Computed values

When the (100) facet of FeIr$_{2}$ (C2/m) (slab thickness = 4.7 Å) is calculated with HSE12s (remark: not the ground state), the DOS near E$_{F}$ (about ±0.2 eV) is 0.532 states/eV per atom, the electron spin polarization in an energy window around E$_{F}$ is -1.88 % and the largest atomic spin magnetic moment is 3.738 μ_B.
When the (100) facet of U$_{2}$Pt$_{2}$In (P4$_{2}$/mnm) (slab thickness = 14.8 Å) is calculated with GAM, the DOS near E$_{F}$ (about ±0.2 eV) is 1.841 states/eV per atom, the electron spin polarization in an energy window around E$_{F}$ is 51.85 % and the largest atomic spin magnetic moment is 2.791 μ_B.
When ordered AgGaTe$_{0.25}$S$_{0.25}$Se$_{1.5}$ (P1) is calculated with PBEsol (remark: doubtful: the cell and its end members may not have kept one structure), the excess enthalpy over a mechanical mixture of P1 Ag$_{2}$Ga$_{2}$SSe$_{3}$ and P1 Ag$_{2}$Ga$_{2}$TeSe$_{3}$ is -15.19 meV/atom.
We ran optB86b-vdW on Mg$_{2}$RhAl$_{3}$ (R$\bar{3}$m) and found that its DOS near E$_{F}$ (about ±0.4 eV) is 0.358 states/eV per atom.
When the (101) facet of ScTi$_{4}$Rh$_{5}$ (P4/mmm) (slab thickness = 11.7 Å) is calculated with r2SCAN+SOC (remark: doubtful: it includes the strain energy of another functional's geometry), the surface formation energy is 2.2 J/m².
We ran rev-vdW-DF2 on the (100) surface of SrPt2InSb (P21/m) (9.4 Å film) and found that its work function is 4.0 eV.
When MnVCo$_{4}$Sn$_{6}$ (Immm) is calculated with PBEsol, the V/N is 17 A^3/atom.
We ran PBEsol on Rh4Ni3Sn (I4/mmm) and found that its unit cell dimension a is 3.826 Å, its lattice parameter c is 14.32 Å, its density is 11.19 g/cc, its mean nearest-neighbour distance is 2.570 Å and its average distance from Sn to its 12 nearest neighbors is 2.702 Å.